When a free-standing (100) slab of polar orthorhombic (Pca21) ZrO<sub>2</sub> with 8 cation layers (polar axis: c, in-plane lattice: relaxed, reference area: as cut, adsorbates: none) is calculated with r²SCAN+rVV10 (remark: not checked against measurements; the film left that phase as it relaxed, and what it became depends on the search), the average bond length d<sub>avg</sub> in cation layer 1 from the surface (mean of both sides of the slab) is 2.075 Å, the average bond length d<sub>avg</sub> in cation layer 2 from the surface (mean of both sides of the slab) is 2.126 Å, the average bond length d<sub>avg</sub> in cation layer 3 from the surface (mean of both sides of the slab) is 2.141 Å and the average bond length d<sub>avg</sub> in cation layer 4 from the surface (mean of both sides of the slab) is 2.140 Å.
When a free-standing (110) film of 8 cation layers cut from monoclinic (P21/c) Hf0.5Zr0.5O2 (Hf and Zr in alternate planes, in-plane lattice relaxed, with areas as cut, bare) is calculated with r²SCAN+rVV10 (remark: not checked against measurements), the average bond length d<sub>avg</sub> in cation layer 1 from the surface (mean of both sides of the slab) is 2.075 Å, the average bond length d<sub>avg</sub> in cation layer 2 from the surface (mean of both sides of the slab) is 2.130 Å, the average bond length d<sub>avg</sub> in cation layer 3 from the surface (mean of both sides of the slab) is 2.122 Å and the average bond length d<sub>avg</sub> in cation layer 4 from the surface (mean of both sides of the slab) is 2.128 Å.
We ran r²SCAN+rVV10 on a free-standing (011) film of 8 cation layers cut from polar orthorhombic (Pca21) HfO2 (polar axis c, with 1 × (NH2⁻ added on the positive face and H⁺ added on the negative face) per 37 Å² cell) (remark: not checked against measurements) and found that its avg. bond length (cation layer no. 1 from the +P surface) is 2.088 Å, its avg. bond length (cation layer no. 2 from the +P surface) is 2.128 Å, its avg. bond length (cation layer no. 3 from the +P surface) is 2.134 Å, its avg. bond length (cation layer no. 4 from the +P surface) is 2.131 Å, its avg. bond length (cation layer no. 5 from the +P surface) is 2.131 Å and its avg. bond length (cation layer no. 6 from the +P surface) is 2.129 Å.